Computed values

a free-standing (-101) film of 8 cation layers cut from monoclinic (P21/c) Hf0.5Zr0.5O2, Hf and Zr in alternate planes, with 1 HCl taken up on each face per 35 Å² cell by one-shot HSE06 on r²SCAN+rVV10 orbitals and geometries (remark: this method missed its lab check; sensitive to the arrangement of H; the k-mesh can miss a band edge) → IE from the bulk valence band edge (two-face mean) 8.84 eV